AM05 gives hexagonal Ta6FeAlGa in P-6 (remark: doubtful: it includes the strain energy of another functional's geometry) a mixing enthalpy with respect to P-62m Ta6FeAl2 and P-62m Ta6FeGa2 of 0.309 meV/atom.